First-principles data

Compound & Space group & Case & Functional & Ionization potential (IP) [eV] \\
\hline
AgPtF$_{5}$(010) slab & No. 15 & terminated by 2 F over Ag, from the bulk band edges & DFT-r2SCAN & 7.2 \\
BiCuOSe & P4/nmm & (102) surface, ending in CuO over Se, from the bulk band edges & DFT-HSE06 & 5.0 \\
strontium zinc tungstate(101) slab & No. 87 & terminated by a half layer of Zn over O, from the bulk band edges & DFT-HSE06 & 6.0 \\
ordered ZnSn$_{0.5}$Si$_{0.5}$As$_{2}$(101) slab & No. 121 & terminated by As over Zn, from the bulk band edges & DFT-HSE06 & 5.1 \\
SrCuSF & P4/nmm & (101) surface, ending in S over CuF, from the bulk band edges & DFT-HSE06 & 4.9 \\
tetragonal double perovskite Sr$_{2}$GaSbO$_{6}$(100) slab & - & terminated by 2 O over Sr$_{2}$GaSbO$_{2}$, from the bulk band edges & DFT-r2SCAN & 7.0 \\
Pb$_{3}$ZrTi$_{2}$O$_{9}$(010) slab & No. 25 & terminated by PbO over TiO$_{2}$, PbO and TiO$_{2}$, from the bulk band edges & DFT-r2SCAN & 4.9 \\
Ba$_{5}$Mo$_{2}$O$_{10}$(010) slab & No. 9 & terminated by a half layer of Ba$_{4}$O$_{2}$ over O, from the bulk band edges & r2SCAN+U & 2.8 \\
AgInSeS(010) slab & No. 9 & terminated by InSeS over Ag, from the bulk band edges & r2SCAN+rVV10 & 5.8 \\
Ca$_{2}$Ti$_{7}$O$_{16}$(2$\bar{1}$$\bar{1}$3) slab & No. 148 & terminated by 5 O over 3 O, from the bulk band edges & DFT-r2SCAN & 7.1 \\
Ag3CuIn4Te8 & P-4 & (101) surface, ending in AgCu over 2 Te and Ag, from the bulk band edges & DFT-HSE06 & 5.4 \\
SrNi$_{2}$F$_{6}$(10$\bar{1}$0) slab & No. 162 & terminated by a half layer of SrF$_{2}$ over Ni, from the bulk band edges & r2SCAN+U & 7.1 \\